Simulation summary

Compound & Symmetry & Case & Theory & Remark & Result \\
\hline
K2NiF4-type Rb2MgF4 & I4/mmm & +1% uniaxial strain along [100] & DFT-PBEsol & - & volume 16.2 Å³ per atom \\
triclinic Nb4N4SO3 & P1, no. 1 & - & DFT-r2SCAN & - & volume 11.7 Å³ per atom \\
argutite (germanium oxide) & - & +2% biaxial strain in the (110) plane, other dimensions held & PET-OMAD-S (machine-learned potential) & - & energy relative to the unstrained cell 14.60 meV/atom; mean in-plane stress, positive in tension 11.76 GPa \\
MgCuIn & I4mm & - & DFT-PBEsol & without LO-TO splitting & highest zone-center phonon frequency 286 cm⁻¹ \\